Simulation summary

formula  space group  case  functional  remark  result
(001)-oriented orthorhombic manganese phosphide surface  Pnma, #62  8.8 Å slab  MS2  -  N(E) within ~0.2 eV of EF 0.457 states/eV per atom; spin polarization near EF -15.70 %; maximum local spin moment 2.374 Bohr magnetons
monoclinic GeSi2N4  Pm, #6  -  PBE  doubtful: it includes the strain energy of another functional's geometry  enthalpy of formation -0.75 eV per atom
Sn2PbGe3Si4  Pm  -  PBEsol  doubtful: it includes the strain energy of another functional's geometry  ΔE_mix vs. Cm Sn3Ge3Si4 and Cm Pb3Ge3Si4 0.093 meV per atom
matlockite-type BaFCl  -  neutral V_Ba defect, 24-atom simulation cell, with respect to the elemental phases  SevenNet-l3i5+D3(BJ) (machine-learned potential)  -  defect formation energy 10.48 eV